Simulation summary

crystal  case  method  remark  E_seg,min (from a bulk Ru substitutional site, negative if bound) [eV]
Cr at the (10-11)[1-210] symmetric tilt grain boundary in hcp Ru  one solute atom per 0.66 nm²  RPBE  the same calculation in r2SCAN missed its lab check  -0.27